Computed values

DFT-r2SCAN predicts that an O atom (bonded to 1 In, 1 Ga and 1 Zn; 3.08 Å from the defect) at an O vacancy (charge 0; the missing O was bonded to 2 In and 1 Zn; nearest metals In at 2.1 Å, In at 2.2 Å, Zn at 2.5 Å, Zn at 2.8 Å and Zn at 3.6 Å) in low-density amorphous structure of InGaZnO4 at 4.75 grams per cubic centimetre (remark: not checked against measurements; a learned potential made the glass; with the core hole its sign may differ) has a ΔEB(O 1s, initial state) with respect to the pristine-film O average of 0.21 eV and a ΔEB(O 1s, initial state) with respect to the same site in the defect-free cell of -0.18 eV.

DFT-r2SCAN predicts that an O atom (bonded to 3 In and 1 Ga; 3.68 Å from the defect) at interstitial H (charge -1; as H on metal; nearest metals In at 1.9 Å, In at 2.3 Å, In at 2.9 Å, Ga at 3.1 Å and Ga at 3.4 Å) in amorphous indium gallium zinc oxide with an atomic ratio of In:Ga:Zn = 10:1:1 (remark: not checked against measurements; a learned potential made the glass; usually not the lowest form at this charge; without the cell's charged background, about 0.2 eV higher per unit of positive charge; with the core hole its sign may differ) has a ΔEB(O 1s, initial state) with respect to the pristine-film O average of 0.41 eV and a ΔEB(O 1s, initial state) with respect to the same site in the defect-free cell of 0.02 eV.

DFT-r2SCAN gives an O atom (bonded to 3 In; to 4 In without the defect; 3.76 Å from the defect) at interstitial H (charge +1; as a hydroxyl; nearest metals In at 2.6 Å, In at 2.6 Å, In at 2.7 Å, In at 3.1 Å and In at 3.3 Å) in amorphous In2O3 (remark: not checked against measurements; a learned potential made the glass; without the cell's charged background, about 0.2 eV higher per unit of positive charge; with the core hole its sign may differ) a ΔEB(O 1s, initial state) with respect to the pristine-film O average of -0.20 eV and a ΔEB(O 1s, initial state) with respect to the same site in the defect-free cell of -0.30 eV.

DFT-r2SCAN gives an O atom (bonded to 3 In; to 4 In without the defect; 3.28 Å from the defect) at an O vacancy (charge +2; the missing O was bonded to 4 In; nearest metals In at 2.0 Å, In at 2.2 Å, In at 2.3 Å, In at 3.0 Å and Ga at 3.2 Å) in amorphous In-Ga-O with In:Ga = 3:1 (remark: not checked against measurements; a learned potential made the glass; without the cell's charged background, about 0.2 eV higher per unit of positive charge; with the core hole its sign may differ) a ΔEB(O 1s, initial state) with respect to the pristine-film O average of 0.09 eV and a ΔEB(O 1s, initial state) with respect to the same site in the defect-free cell of -0.10 eV.

DFT-r2SCAN predicts that an O atom (bonded to 4 In; 3.08 Å from the defect) at an O vacancy (charge +2; the missing O was bonded to 3 In; nearest metals In at 2.2 Å, In at 2.4 Å, In at 2.6 Å, In at 3.2 Å and Zn at 3.3 Å) in amorphous In-Zn-O with In:Zn = 2:1 (remark: not checked against measurements; a learned potential made the glass; without the cell's charged background, about 0.2 eV higher per unit of positive charge; with the core hole its sign may differ) has a ΔEB(O 1s, initial state) with respect to the pristine-film O average of 0.26 eV and a ΔEB(O 1s, initial state) with respect to the same site in the defect-free cell of 0.04 eV.

DFT-r2SCAN predicts that an O atom (bonded to 3 In and 1 Zn; 3.05 Å from the defect) at interstitial H (charge -1; as H on metal; nearest metals Zn at 1.7 Å, In at 1.9 Å, Ga at 2.4 Å, Zn at 3.2 Å and In at 3.3 Å) in amorphous In-Ga-Zn oxide (In:Ga:Zn = 3:1:2) (remark: not checked against measurements; a learned potential made the glass; usually not the lowest form at this charge; without the cell's charged background, about 0.2 eV higher per unit of positive charge; with the core hole its sign may differ) has a ΔEB(O 1s, initial state) with respect to the pristine-film O average of -0.09 eV and a ΔEB(O 1s, initial state) with respect to the same site in the defect-free cell of -0.19 eV.

DFT-r2SCAN predicts that an O atom (bonded to 3 In and 1 Ga; 3.99 Å from the defect) at interstitial H (charge +1; as a hydroxyl; nearest metals In at 2.4 Å, In at 2.6 Å, In at 2.7 Å, In at 2.7 Å and Ga at 2.9 Å) in amorphous In-Ga-O with In:Ga = 2:1 (remark: not checked against measurements; a learned potential made the glass; without the cell's charged background, about 0.2 eV higher per unit of positive charge; with the core hole its sign may differ) has a ΔEB(O 1s, initial state) with respect to the pristine-film O average of 0.26 eV and a ΔEB(O 1s, initial state) with respect to the same site in the defect-free cell of 0.18 eV.

DFT-r2SCAN gives an O atom (bonded to 2 In, 1 Ga and 1 Zn; 2.86 Å from the defect) (the higher in shift of 2 such) at an O vacancy holding one H (charge +1; as H on metal; the missing O was bonded to 2 In and 1 Zn; nearest metals In at 2.1 Å, In at 2.1 Å, Zn at 2.2 Å, In at 3.2 Å and Zn at 3.2 Å) in amorphous In-Ga-Zn oxide (In:Ga:Zn = 5:1:3) (remark: not checked against measurements; a learned potential made the glass; without the cell's charged background, about 0.2 eV higher per unit of positive charge; with the core hole its sign may differ) a ΔEB(O 1s, initial state) with respect to the pristine-film O average of 0.86 eV and a ΔEB(O 1s, initial state) with respect to the same site in the defect-free cell of 0.14 eV.

DFT-r2SCAN predicts that an O atom (bonded to 1 In, 1 Ga and 2 Zn; 2.47 Å from the defect) at an O vacancy holding two H (charge 0; as two H on metals; the missing O was bonded to 3 In and 1 Zn; nearest metals Zn at 2.1 Å, In at 2.2 Å, In at 2.3 Å, In at 2.5 Å and Zn at 3.1 Å) in amorphous indium gallium zinc oxide with an atomic ratio of In:Ga:Zn = 4:2:3 (remark: not checked against measurements; a learned potential made the glass; with the core hole its sign may differ) has a ΔEB(O 1s, initial state) with respect to the pristine-film O average of 0.77 eV and a ΔEB(O 1s, initial state) with respect to the same site in the defect-free cell of -0.12 eV.

DFT-r2SCAN predicts that an O atom (bonded to 2 In and 1 Ga; to 3 In and 1 Ga without the defect; 3.38 Å from the defect) at interstitial H (charge -1; as a hydroxyl; nearest metals Zn at 2.5 Å, Zn at 2.6 Å, Ga at 2.7 Å, In at 2.8 Å and Ga at 3.0 Å) in amorphous indium gallium zinc oxide with an atomic ratio of In:Ga:Zn = 2:1:1 (remark: not checked against measurements; a learned potential made the glass; the structure isn't a minimum in HSE06; metals trap two of the electrons, and in HSE06 such forms are almost never as stable as charge +1; includes a lasting rearrangement of the glass; without the cell's charged background, about 0.2 eV higher per unit of positive charge; with the core hole its sign may differ) has a ΔEB(O 1s, initial state) with respect to the pristine-film O average of -0.36 eV and a ΔEB(O 1s, initial state) with respect to the same site in the defect-free cell of -0.64 eV.

DFT-r2SCAN predicts that an O atom (bonded to 3 Ga; 3.22 Å from the defect) at an O vacancy (charge 0; the missing O was bonded to 4 Ga; nearest metals Ga at 1.3 Å, Ga at 1.6 Å, Ga at 2.3 Å, Ga at 2.3 Å and Ga at 3.4 Å) in amorphous In-Ga oxide (In:Ga = 1:5) (remark: not checked against measurements; a learned potential made the glass; with the core hole its sign may differ) has a ΔEB(O 1s, initial state) with respect to the pristine-film O average of 0.02 eV and a ΔEB(O 1s, initial state) with respect to the same site in the defect-free cell of -0.04 eV.

DFT-r2SCAN gives an O atom (bonded to 1 In and 2 Ga; 3.94 Å from the defect) at an O vacancy holding one H (charge +1; as H on metal; the missing O was bonded to 4 Ga; nearest metals Ga at 1.8 Å, Ga at 2.0 Å, Ga at 2.2 Å, Ga at 2.2 Å and Ga at 3.3 Å) in amorphous In-Ga-O with In:Ga = 1:2 (remark: not checked against measurements; a learned potential made the glass; without the cell's charged background, about 0.2 eV higher per unit of positive charge; with the core hole its sign may differ) a ΔEB(O 1s, initial state) with respect to the pristine-film O average of 0.40 eV and a ΔEB(O 1s, initial state) with respect to the same site in the defect-free cell of 0.56 eV.

DFT-r2SCAN predicts that an O atom (bonded to 2 Ga and 1 Zn; 3.74 Å from the defect) at interstitial H (charge -1; as a hydroxyl; nearest metals Ga at 2.3 Å, Ga at 2.4 Å, Ga at 2.4 Å, Ga at 2.9 Å and Ga at 3.0 Å) in amorphous Ga-Zn-O with Ga:Zn = 5:1 (remark: not checked against measurements; a learned potential made the glass; metals trap two of the electrons, and in HSE06 such forms are almost never as stable as charge +1; without the cell's charged background, about 0.2 eV higher per unit of positive charge; with the core hole its sign may differ) has a ΔEB(O 1s, initial state) with respect to the pristine-film O average of -0.26 eV and a ΔEB(O 1s, initial state) with respect to the same site in the defect-free cell of -0.15 eV.

DFT-r2SCAN gives an O atom (bonded to 2 In and 2 Zn; 2.59 Å from the defect) at interstitial H (charge -1; as H on metal; nearest metals In at 1.8 Å, Zn at 2.1 Å, In at 2.6 Å, Zn at 2.8 Å and In at 3.0 Å) in amorphous indium gallium zinc oxide with an atomic ratio of In:Ga:Zn = 4:1:1 (remark: not checked against measurements; a learned potential made the glass; usually not the lowest form at this charge; without the cell's charged background, about 0.2 eV higher per unit of positive charge; with the core hole its sign may differ) a ΔEB(O 1s, initial state) with respect to the pristine-film O average of 0.12 eV and a ΔEB(O 1s, initial state) with respect to the same site in the defect-free cell of -0.01 eV.

DFT-r2SCAN gives an O atom (bonded to 3 Ga; 2.76 Å from the defect) at interstitial H (charge -1; as H on metal; nearest metals In at 1.7 Å, Ga at 2.5 Å, Ga at 2.6 Å, Ga at 3.3 Å and Ga at 3.3 Å) in amorphous indium gallium zinc oxide with an atomic ratio of In:Ga:Zn = 2:2:1 (remark: not checked against measurements; a learned potential made the glass; the structure isn't a minimum in HSE06; usually not the lowest form at this charge; without the cell's charged background, about 0.2 eV higher per unit of positive charge; with the core hole its sign may differ) a ΔEB(O 1s, initial state) with respect to the pristine-film O average of 0.44 eV and a ΔEB(O 1s, initial state) with respect to the same site in the defect-free cell of -0.13 eV.

DFT-r2SCAN predicts that interstitial H (charge -1; with two electrons trapped on metals) in amorphous In-Ga-O with In:Ga = 1:1 (remark: not checked against measurements; a learned potential made the glass; without the cell's charged background, about 0.2 eV higher per unit of positive charge; with the core hole its sign may differ; some sites may ionize in a larger cell; some sites aren't minima in HSE06; most sites include a lasting rearrangement of the glass; most sites are probably less stable than at charge +1) has a mean of 16 per-site averages of the initial-state O 1s XPS binding energy shift for non-hydroxyl oxygen within 4 Å of the defect, with respect to the same atoms in its absence of -0.09 eV, a minimum over 16 defect sites of the mean initial-state O 1s core-level binding-energy shift of non-hydroxyl O atoms within 4 Å of the defect, relative to the same atoms without the defect of -0.29 eV and a highest of 16 per-site averages of the initial-state O 1s XPS binding energy shift for non-hydroxyl oxygen within 4 Å of the defect, with respect to the same atoms in its absence of 0.04 eV.

DFT-r2SCAN gives an O atom (neighbours Ga at 1.91 Å (which has 5 O), Zn at 1.98 Å (4 O), Zn at 2.06 Å (5 O), In at 2.08 Å (6 O); 3.38 Å from the defect) at an O vacancy (charge 0; the missing O was bonded to 2 In and 1 Zn; nearest metals In at 1.7 Å, Zn at 1.8 Å, In at 1.9 Å, In at 3.3 Å and Zn at 3.3 Å) in amorphous indium gallium zinc oxide with an atomic ratio of In:Ga:Zn = 3:1:1 (remark: not checked against measurements; a learned potential made the glass; it may ionize in a larger cell; includes a lasting rearrangement of the glass; with the core hole its sign may differ) a ΔEB(O 1s, initial state) with respect to the pristine-film O average of 0.41 eV and a ΔEB(O 1s, initial state) with respect to the same site in the defect-free cell of -0.41 eV.

DFT-r2SCAN predicts that an O atom (bonded to 1 Ga and 2 Zn; 2.85 Å from the defect) at interstitial H (charge +1; as a hydroxyl; nearest metals Zn at 2.4 Å, Zn at 2.5 Å, Zn at 2.5 Å, Zn at 2.6 Å and Zn at 2.6 Å) in amorphous Ga-Zn oxide (Ga:Zn = 1:5) (remark: not checked against measurements; a learned potential made the glass; without the cell's charged background, about 0.2 eV higher per unit of positive charge; with the core hole its sign may differ) has a ΔEB(O 1s, initial state) with respect to the pristine-film O average of -0.33 eV and a ΔEB(O 1s, initial state) with respect to the same site in the defect-free cell of 0.08 eV.

DFT-r2SCAN gives an O atom (bonded to 3 In; to 4 In without the defect; 2.99 Å from the defect) at interstitial H (charge +1; as a hydroxyl; nearest metals In at 2.5 Å, In at 2.7 Å, In at 2.8 Å, In at 2.8 Å and In at 2.9 Å) in amorphous In-Zn-O with In:Zn = 5:1 (remark: not checked against measurements; a learned potential made the glass; without the cell's charged background, about 0.2 eV higher per unit of positive charge; with the core hole its sign may differ) a ΔEB(O 1s, initial state) with respect to the pristine-film O average of -0.39 eV and a ΔEB(O 1s, initial state) with respect to the same site in the defect-free cell of -0.45 eV.

DFT-r2SCAN gives an O atom (bonded to 1 Ga and 2 Zn; 2.85 Å from the defect) at an O vacancy holding one H (charge -1; as H on metal; the missing O was bonded to 1 Ga and 2 Zn; nearest metals Ga at 1.5 Å, Zn at 1.7 Å, Zn at 1.8 Å, Zn at 2.7 Å and Ga at 3.3 Å) in amorphous indium gallium zinc oxide with an atomic ratio of In:Ga:Zn = 1:3:6 (remark: not checked against measurements; a learned potential made the glass; metals trap two of the electrons, and in HSE06 such forms are almost never as stable as charge +1; without the cell's charged background, about 0.2 eV higher per unit of positive charge; with the core hole its sign may differ) a ΔEB(O 1s, initial state) with respect to the pristine-film O average of -0.76 eV and a ΔEB(O 1s, initial state) with respect to the same site in the defect-free cell of 0.10 eV.

DFT-r2SCAN gives an O atom (bonded to 1 In, 1 Ga and 2 Zn; 3.76 Å from the defect) at an O vacancy (charge +2; the missing O was bonded to 1 Ga and 3 Zn; nearest metals Zn at 2.2 Å, Zn at 2.4 Å, Ga at 2.4 Å, Zn at 2.6 Å and Ga at 3.1 Å) in amorphous In-Ga-Zn oxide (In:Ga:Zn = 1:1:4) (remark: not checked against measurements; a learned potential made the glass; without the cell's charged background, about 0.2 eV higher per unit of positive charge; with the core hole its sign may differ) a ΔEB(O 1s, initial state) with respect to the pristine-film O average of 0.34 eV and a ΔEB(O 1s, initial state) with respect to the same site in the defect-free cell of 0.03 eV.

DFT-r2SCAN predicts that an O atom (bonded to 2 Ga and 1 Zn; 3.79 Å from the defect) at interstitial H (charge -1; as a hydroxyl; nearest metals Zn at 2.2 Å, Ga at 2.5 Å, Ga at 2.7 Å, In at 2.8 Å and Ga at 3.0 Å) in amorphous indium gallium zinc oxide with an atomic ratio of In:Ga:Zn = 1:3:2 (remark: not checked against measurements; a learned potential made the glass; it may ionize in a larger cell; metals trap two of the electrons, and in HSE06 such forms are almost never as stable as charge +1; includes a lasting rearrangement of the glass; without the cell's charged background, about 0.2 eV higher per unit of positive charge; with the core hole its sign may differ) has a ΔEB(O 1s, initial state) with respect to the pristine-film O average of -0.15 eV and a ΔEB(O 1s, initial state) with respect to the same site in the defect-free cell of 0.06 eV.

DFT-r2SCAN predicts that an O vacancy (charge +2) in amorphous indium gallium zinc oxide with an atomic ratio of In:Ga:Zn = 1:1:2 (remark: not checked against measurements; a learned potential made the glass; without the cell's charged background, about 0.2 eV higher per unit of positive charge; with the core hole its sign may differ; some sites aren't minima in HSE06; most sites include a lasting rearrangement of the glass) has an initial-state O 1s binding energy shift (averaged over O atoms within 4 Å of the defect, relative to the same atoms in the defect-free structure, mean of 19 sites) of 0.21 eV, an initial-state chemical shift of the O 1s binding energy (average for neighbouring O atoms up to 4 Å from the defect, relative to their own defect-free values, lower end of the range over 19 sites) of -0.36 eV and a highest of 19 per-site averages of the initial-state O 1s XPS binding energy shift for oxygen within 4 Å of the defect, with respect to the same atoms in its absence of 0.39 eV.

DFT-r2SCAN predicts that an O atom (bonded to 3 Ga; 1.80 Å from the defect) at interstitial H (charge -1; as a hydroxyl; nearest metals Ga at 2.4 Å, Ga at 2.6 Å, Ga at 2.7 Å, Ga at 2.8 Å and Ga at 2.9 Å) in Ga2O3 in the amorphous state (remark: not checked against measurements; a learned potential made the glass; metals trap two of the electrons, and in HSE06 such forms are almost never as stable as charge +1; includes a lasting rearrangement of the glass; without the cell's charged background, about 0.2 eV higher per unit of positive charge; with the core hole its sign may differ) has a ΔEB(O 1s, initial state) with respect to the pristine-film O average of 0.01 eV and a ΔEB(O 1s, initial state) with respect to the same site in the defect-free cell of 0.20 eV.